Compound & Space group & Theory & Result \\
\hline
Ba₂As & #164 & r2SCAN & net magnetization 0.00 Bohr magnetons per atom \\
PbInIBr₂ & #2 & r2SCAN & average electron effective mass 0.87 m₀ \\
KNbWO6 & Cc & r2SCAN & total (electronic + ionic) dielectric constant 92.2 \\
YNi4P2 & P42/mnm & r2SCAN+rVV10 & largest principal value of ω_p 3.11 eV; plasma frequency anisotropy ω_p,max/ω_p,mid 1.3 \\